First-principles data

- CoTiSn (P63/mmc): PET-OMat-S (machine-learned potential) formation energy -0.32 eV/atom
- La2ZnHfO6 (Fm-3m): PBEsol formation energy -2.99 eV/atom
- ordered W0.5Mo0.5O3 (I4/mmm): LDA (remark: doubtful: it includes the strain energy of another functional's geometry) formation energy -2.34 eV/atom
- Ba2HfVS6 (P-3m1): LDA (remark: doubtful: it includes the strain energy of another functional's geometry) formation energy -1.75 eV/atom
- ordered Ta0.5Nb0.5Al3 (C2): PBE (remark: doubtful: it includes the strain energy of another functional's geometry) formation energy -0.38 eV/atom
- Cs2PbSnBr6 (P4/mmm): MACE-MPA-0 (machine-learned potential) formation energy -1.42 eV/atom
- ordered Mg0.5Cd0.5SnO3 (R3): r²SCAN (remark: doubtful: it includes the strain energy of another functional's geometry) formation energy -1.99 eV/atom
- Li3SbO4 (Pmn21): TPSS (remark: doubtful: it includes the strain energy of another functional's geometry) formation energy -1.85 eV/atom
- Sr2SnMnO6 (P4/mmm): PBEsol (remark: not the ground state; doubtful: it includes the strain energy of another functional's geometry) formation energy -2.35 eV/atom
- AsPO5 (Cc): r²SCAN+D3(BJ)-ATM formation energy -1.60 eV/atom
- InGaO3 (Pnma): PBE formation energy -1.64 eV/atom
- RuRhCo2 (P2/m): MACE-MPA-0 (machine-learned potential) formation energy 0.32 eV/atom
- delta-WN (P-6m2): r²SCAN (remark: doubtful: it includes the strain energy of another functional's geometry) formation energy -0.16 eV/atom; vs experiment: formation enthalpy = -24.5 kJ/mol (δ, WC-type, 298 K)
- Au2S3 (Fdd2): vdW-DF-C09 formation energy 0.01 eV/atom
- Sr3ZrTi2O9 (Cmmm): MACE-MPA-0+D3(BJ) (machine-learned potential) formation energy -3.39 eV/atom
- SrPbNb2O6 (P4/mmm): r²SCAN formation energy -2.63 eV/atom